| formula | case | functional | computed band gap [eV] |
|---|---|---|---|
| SrSn$_2$Se$_3$ | film with its surfaces parallel to the (010) planes, thickness ≈ 11 Å, indices referred to the ordered cell | HSE12 | 1.42 |